intermetallic LiScRhPt (space group F-43m), constrained to the MgScRhPt lattice; DFT-HSE06; compression modulus: 95 GPa
CsCuO (cesium copper oxide) (space group I4/mmm); DFT-PBEsol; compression modulus: 27 GPa
KUF6 (potassium uranium fluoride) (space group R-3); SevenNet-0 (machine-learned potential); compression modulus: 14 GPa
K2HfTaO6 (potassium hafnium tantalum oxide) (space group P4/mmm); DFT-r2SCAN; compression modulus: 178 GPa